Calculated properties

According to r2SCAN meta-GGA, interstitial C near the interface of SiO2 on the polar faces of 4H-SiC (model 3) (0.6 Å into the amorphous SiO2 from interface 2, the C face, (000-1), of 4H-SiC against SiO2, bonded to 1 C + 1 O at charge +2, bonded to 1 C + 1 H + 1 O + 1 Si at charge -2) (remark: one site in one model; a metastable level in HSE06; includes a wider rearrangement of the stack; the defect moves or rebonds away from this site; a charge may be bound only by the small cell; the same calculation in HSE06 missed its lab check) has a (-1/-2) charge transition level above the VBM of 4H-SiC of 2.53 eV.